DFT results

Compound; Space group; Functional; S K-edge XLD [Mb]; BSE core-exciton binding energy of the first S K-edge peak [eV]
HISSr; Pnma; BSE on r²SCAN; 0.43; 1.7
chalcopyrite copper gallium disulfide; I-42d; BSE on r²SCAN; 0.05; 0.0